[TPSSh] Sr2TaNbN2O4 (I4): excess enthalpy over a mechanical mixture of I4cm SrNbNO2 and I4cm SrTaNO2 = 1.598 meV per atom